Computed values

[r²SCAN] KBaSb [P-62m]: magnetic moment = 0.00 μB per atom
[r²SCAN+rVV10] Eu(OH)Br [R3m]: formation energy = -2.16 eV per atom